DFT results

[r2SCAN+rVV10] shorted FeCAP made of (001)-oriented Pca21 Hf0.5Zr0.5O2 and (111)-oriented, tantalum-terminated TaN electrodes, 8 cation planes thick, ordered alloy, rock-salt TaN strained to fit the film, abrupt single-domain model, polarization counted from cubic fluorite, with 1/2 O added and 1/2 H added for each outermost cation at its top interface, polarized toward the top interface, at the interface that the polarization points toward (remark: not checked against measurements; an electrode reconstructed): Zr(film)–Ta(electrode) contacts per unit interface area = 13.9 per nm², closest Zr(film)···Ta(electrode) contact = 3.12 Å, average Zr–Ta contact length (Zr in the film, Ta in the electrode) = 3.41 Å, Hf(film)–Ta(electrode) contacts per unit interface area = 11.4 per nm², closest Hf(film)···Ta(electrode) contact = 3.13 Å, average Hf–Ta contact length (Hf in the film, Ta in the electrode) = 3.33 Å